Simulation summary

B2 AgCd, +2.4% uniaxial strain along [111], other dimensions held by LDA -> resistivity times mean free path, ρλ (in the basal plane) 8.871 10⁻¹⁶ Ω m², resistivity times mean free path, ρλ (along c) 8.588 10⁻¹⁶ Ω m², energy relative to the unstrained cell 5.823 meV/atom, uniaxial stress, positive in tension 4.240 GPa
YSi2 (yttrium disilicide) (P6/mmm, no. 191) by PBEsol -> resistivity times mean free path, ρλ (in the basal plane) 6.716 10⁻¹⁶ Ω m², resistivity times mean free path, ρλ (along c) 11.15 10⁻¹⁶ Ω m²
B2 LuAu, -1.5% biaxial strain in the (001) plane by PBEsol -> resistivity times mean free path, ρλ (in the basal plane) 11.55 10⁻¹⁶ Ω m², resistivity times mean free path, ρλ (along c) 10.55 10⁻¹⁶ Ω m², mean in-plane stress, positive in tension -2.384 GPa
Mo (Im-3m), +0.8% biaxial strain in the (001) plane by LDA -> resistivity times mean free path, ρλ (in the basal plane) 5.937 10⁻¹⁶ Ω m², resistivity times mean free path, ρλ (along c) 5.792 10⁻¹⁶ Ω m²
TaRe (P4/nmm) by PBEsol -> resistivity times mean free path, ρλ (in the basal plane) 9.217 10⁻¹⁶ Ω m², resistivity times mean free path, ρλ (along c) 13.55 10⁻¹⁶ Ω m²
rock-salt TiC (Fm-3m), +2.4% biaxial strain in the (001) plane by PBEsol -> resistivity times mean free path, ρλ (in the basal plane) 23.60 10⁻¹⁶ Ω m², resistivity times mean free path, ρλ (along c) 25.34 10⁻¹⁶ Ω m², energy relative to the unstrained cell 20.25 meV/atom, mean in-plane stress, positive in tension 13.01 GPa
γ-TiCu (P4/nmm, no. 129), at 4.5 GPa by PBEsol -> resistivity times mean free path, ρλ (in the basal plane) 9.214 10⁻¹⁶ Ω m², resistivity times mean free path, ρλ (along c) 13.48 10⁻¹⁶ Ω m²
C11b Ti2Pd by r2SCAN -> resistivity times mean free path, ρλ (in the basal plane) 10.25 10⁻¹⁶ Ω m², resistivity times mean free path, ρλ (along c) 14.41 10⁻¹⁶ Ω m²
RuNi (R-3m, no. 166) by PBEsol -> resistivity times mean free path, ρλ (in the basal plane) 4.431 10⁻¹⁶ Ω m², resistivity times mean free path, ρλ (along c) 4.973 10⁻¹⁶ Ω m²
WNbC2 (P-6m2, no. 187) by PBEsol -> resistivity times mean free path, ρλ (in the basal plane) 8.385 10⁻¹⁶ Ω m², resistivity times mean free path, ρλ (along c) 21.57 10⁻¹⁶ Ω m²
gamma titanium monoaluminide by r2SCAN -> resistivity times mean free path, ρλ (in the basal plane) 8.538 10⁻¹⁶ Ω m², resistivity times mean free path, ρλ (along c) 10.63 10⁻¹⁶ Ω m²
Cu (Fm-3m), +0.75% biaxial strain in the (001) plane by RPBE -> resistivity times mean free path, ρλ (in the basal plane) 6.922 10⁻¹⁶ Ω m², resistivity times mean free path, ρλ (along c) 6.976 10⁻¹⁶ Ω m², energy relative to the unstrained cell 0.171 meV/atom, mean in-plane stress, positive in tension 0.424 GPa
Pt2Si (diplatinum silicide) (I4/mmm, no. 139) by PBEsol -> resistivity times mean free path, ρλ (in the basal plane) 17.41 10⁻¹⁶ Ω m², resistivity times mean free path, ρλ (along c) 6.254 10⁻¹⁶ Ω m²
Ta2B (ditantalum boride) (P-3m1, no. 164) by PBEsol -> resistivity times mean free path, ρλ (in the basal plane) 7.792 10⁻¹⁶ Ω m², resistivity times mean free path, ρλ (along c) 11.77 10⁻¹⁶ Ω m²
TaVMoP3 (P3m1, no. 156) by r2SCAN -> resistivity times mean free path, ρλ (in the basal plane) 16.02 10⁻¹⁶ Ω m², resistivity times mean free path, ρλ (along c) 26.00 10⁻¹⁶ Ω m², Poisson's ratio (Hill average) 0.231, longitudinal speed of sound in a polycrystal 6.907 km/s, transverse speed of sound in a polycrystal 4.083 km/s, elastic Debye temperature 552.2 K
B2 RuAl (Pm-3m), -1.5% biaxial strain in the (111) plane by PBEsol -> resistivity times mean free path, ρλ (in the basal plane) 5.353 10⁻¹⁶ Ω m², resistivity times mean free path, ρλ (along c) 5.533 10⁻¹⁶ Ω m², energy relative to the unstrained cell 8.448 meV/atom, mean in-plane stress, positive in tension -7.031 GPa
AlB2-type TaB2 (P6/mmm) by r2SCAN -> resistivity times mean free path, ρλ (in the basal plane) 5.843 10⁻¹⁶ Ω m², resistivity times mean free path, ρλ (along c) 5.599 10⁻¹⁶ Ω m²
HfTiC (R3m) by PW91 -> resistivity times mean free path, ρλ (in the basal plane) 11.59 10⁻¹⁶ Ω m², resistivity times mean free path, ρλ (along c) 18.53 10⁻¹⁶ Ω m²
α-elemental magnesium by r2SCAN -> resistivity times mean free path, ρλ (in the basal plane) 10.74 10⁻¹⁶ Ω m², resistivity times mean free path, ρλ (along c) 10.09 10⁻¹⁶ Ω m²
Ru2Ge3 (I4/mmm, no. 139) by PBEsol -> resistivity times mean free path, ρλ (in the basal plane) 10.32 10⁻¹⁶ Ω m², resistivity times mean free path, ρλ (along c) 15.28 10⁻¹⁶ Ω m²
rock-salt NbC (Fm-3m), +3% biaxial strain in the (001) plane, other dimensions held by r2SCAN -> resistivity times mean free path, ρλ (in the basal plane) 7.486 10⁻¹⁶ Ω m², resistivity times mean free path, ρλ (along c) 7.257 10⁻¹⁶ Ω m², energy relative to the unstrained cell 45.96 meV/atom, mean in-plane stress, positive in tension 20.11 GPa
AuIn2 (Fm-3m), +1.6% biaxial strain in the (001) plane by PBEsol -> resistivity times mean free path, ρλ (in the basal plane) 10.96 10⁻¹⁶ Ω m², resistivity times mean free path, ρλ (along c) 11.77 10⁻¹⁶ Ω m², energy relative to the unstrained cell 2.270 meV/atom, mean in-plane stress, positive in tension 1.307 GPa
TaSiC2 (P-4m2, no. 115) by r2SCAN -> resistivity times mean free path, ρλ (in the basal plane) 9.373 10⁻¹⁶ Ω m², resistivity times mean free path, ρλ (along c) 14.96 10⁻¹⁶ Ω m²
epsilon-zirconium(II) hydride by PBEsol -> resistivity times mean free path, ρλ (in the basal plane) 20.30 10⁻¹⁶ Ω m², resistivity times mean free path, ρλ (along c) 17.80 10⁻¹⁶ Ω m²
AlB2-type yttrium diboride (P6/mmm, no. 191) by PBEsol -> resistivity times mean free path, ρλ (in the basal plane) 10.05 10⁻¹⁶ Ω m², resistivity times mean free path, ρλ (along c) 14.26 10⁻¹⁶ Ω m²
Ta3Ru2Ti (P4/mmm, no. 123) by r2SCAN -> resistivity times mean free path, ρλ (in the basal plane) 14.65 10⁻¹⁶ Ω m², resistivity times mean free path, ρλ (along c) 29.03 10⁻¹⁶ Ω m², Poisson's ratio (Hill average) 0.346
Ba2N (dibarium nitride) (R-3m, no. 166), at 0.5 GPa by PBEsol -> resistivity times mean free path, ρλ (in the basal plane) 21.17 10⁻¹⁶ Ω m², resistivity times mean free path, ρλ (along c) 72.17 10⁻¹⁶ Ω m²
fcc calcium metal (Fm-3m, no. 225), -1% biaxial strain in the (111) plane by AM05 -> resistivity times mean free path, ρλ (in the basal plane) 11.16 10⁻¹⁶ Ω m², resistivity times mean free path, ρλ (along c) 13.11 10⁻¹⁶ Ω m²
fluorite-type LaH2 (Fm-3m), +1% biaxial strain in the (001) plane by r2SCAN -> resistivity times mean free path, ρλ (in the basal plane) 17.72 10⁻¹⁶ Ω m², resistivity times mean free path, ρλ (along c) 16.97 10⁻¹⁶ Ω m², energy relative to the unstrained cell 0.904 meV/atom, mean in-plane stress, positive in tension 0.932 GPa
WC-type molybdenum monophosphide, at 2 GPa by PBEsol -> resistivity times mean free path, ρλ (in the basal plane) 12.42 10⁻¹⁶ Ω m², resistivity times mean free path, ρλ (along c) 8.960 10⁻¹⁶ Ω m²
TaIrCo2 (P4/mmm, no. 123) by r2SCAN -> resistivity times mean free path, ρλ (in the basal plane) 12.56 10⁻¹⁶ Ω m², resistivity times mean free path, ρλ (along c) 10.33 10⁻¹⁶ Ω m²
omega-titanium by r2SCAN -> resistivity times mean free path, ρλ (in the basal plane) 19.32 10⁻¹⁶ Ω m², resistivity times mean free path, ρλ (along c) 21.49 10⁻¹⁶ Ω m², energy relative to the hcp structure -16.68 meV/atom